According to r2SCAN+rVV10, BeCsAs (P63/mmc, no. 194) has a density of 4.62 g/cm³, an energy above competing phases of 103 meV/atom and a cohesive energy of 3.06 eV/atom. Measurements on V2O5 (Pmmn) find a density of 3.35 g/cm³ (298 K). Measurements on V2O5 (orthorhombic, Pmmn) find a cohesive energy of 3802 kJ/mol, or 5.629 eV per atom (atomization energy at 0 K). According to r2SCAN+rVV10, beta-V2O5 (P21/m) has a density of 3.93 g/cm³ and a cohesive energy of 5.86 eV/atom. At the r2SCAN level, IrCaSi2 (Cmcm, no. 63) shows a density of 6.55 g/cm³, an energy above competing phases of 19 meV/atom, a cohesive energy of 5.44 eV/atom and a states at Fermi level of 0.39 per eV per atom. According to r2SCAN, Ca3NaSiSb (Pmc21, no. 26) has a density of 2.85 g/cm³, an energy above competing phases of 63 meV/atom and a cohesive energy of 3.14 eV/atom. According to r2SCAN, Zn3Li (P63/mmc, no. 194) has a density of 6.11 g/cm³, an energy above competing phases of 1 meV/atom and a states at Fermi level of 0.20 per eV per atom. When PbTeO3 (plumbotellurite) is measured, the density is 7.16 g/cm³ (X-ray). According to r2SCAN, PbTeO3 (P41, no. 76) has a density of 7.18 g/cm³, an energy above competing phases of 14 meV/atom and a cohesive energy of 3.93 eV/atom. According to r2SCAN, Cd3Ca (P63/mmc, no. 194) has a density of 6.46 g/cm³, a cohesive energy of 1.60 eV/atom and a states at Fermi level of 0.374 per eV per atom. At the r2SCAN level, TcRe2B (Cmcm, no. 63) shows a density of 16.34 g/cm³, an energy above competing phases of -3 meV/atom, a cohesive energy of 7.14 eV/atom and a states at Fermi level of 0.59 per eV per atom. At the r2SCAN level, Ba2Pd2Pb (Immm) shows a density of 8.01 g/cm³, an energy above competing phases of 67 meV/atom, a cohesive energy of 3.66 eV/atom and a states at Fermi level of 0.54 per eV per atom. According to r2SCAN+rVV10, Bi4AlB11S24 (P1) has a density of 3.33 g/cm³, an energy above competing phases of 47 meV/atom and a cohesive energy of 4.40 eV/atom. Measurements on InPS4 (I-4) find a density of 3.16 g/cm³ (tetragonal). At the r2SCAN+rVV10 level, InPS4 (I-4, no. 82) shows a density of 3.15 g/cm³ and an energy above competing phases of 1 meV/atom. According to r2SCAN+rVV10, ZnTl4Br2Cl4 (Pmn21, no. 31) has a density of 6.05 g/cm³, an energy above competing phases of 11 meV/atom and a cohesive energy of 2.94 eV/atom. At the r2SCAN level, Cu2YbP2 (I4/mmm, no. 139) shows a density of 7.93 g/cm³, an energy above competing phases of 34 meV/atom, a cohesive energy of 4.01 eV/atom and a states at Fermi level of 0.55 per eV per atom. According to r2SCAN, RuCaBH (P4/nmm, no. 129) has a density of 4.31 g/cm³, an energy above competing phases of 7 meV/atom, a cohesive energy of 4.74 eV/atom and a states at Fermi level of 0.26 per eV per atom. At the r2SCAN+D4 level, MoTaSe3Cl (P3m1, no. 156) shows a density of 7.26 g/cm³ and an energy above competing phases of 20 meV/atom. According to PBE, Li4Sr3Ge2Sb2 (Immm) has a density of 4.14 g/cm³, an energy above competing phases of 37 meV/atom, a cohesive energy of 2.90 eV/atom and a states at Fermi level of 0.32 per eV per atom. According to r2SCAN, RuUGe (Pnma, no. 62) has a density of 12.12 g/cm³, an energy above competing phases of 14 meV/atom, a cohesive energy of 5.76 eV/atom and a states at Fermi level of 0.53 per eV per atom. At the r2SCAN+rVV10 level, CsGaSbBr7 (Cm) shows a density of 4.19 g/cm³, an energy above competing phases of 22 meV/atom and a cohesive energy of 2.79 eV/atom. At the r2SCAN level, Zr2BTe (P63/mmc) shows a density of 6.86 g/cm³, an energy above competing phases of 8 meV/atom, a cohesive energy of 5.90 eV/atom and a states at Fermi level of 0.53 per eV per atom. According to r2SCAN, KGe3NbO9 (P-6c2) has a density of 3.79 g/cm³, an energy above competing phases of 16 meV/atom and a cohesive energy of 5.32 eV/atom. According to r2SCAN, TaTlF6 (R-3, no. 148) has a density of 6.35 g/cm³. At the r2SCAN level, CuKS (Cmcm, no. 63) shows a density of 2.98 g/cm³, an energy above competing phases of 34 meV/atom and a cohesive energy of 3.40 eV/atom. According to r2SCAN, OsTcWSc (Pmma, no. 51) has a density of 13.58 g/cm³, an energy above competing phases of 21 meV/atom, a cohesive energy of 6.90 eV/atom and a states at Fermi level of 0.24 per eV per atom. When As2O3 (P21/c) is measured, the density is 4020 kg/m³, or 4.02 g/cm³ (monoclinic (claudetite II)). At the r2SCAN+D4 level, claudetite (As2O3) (P21/c, no. 14) shows a density of 4.23 g/cm³ and an energy above competing phases of -124 meV/atom.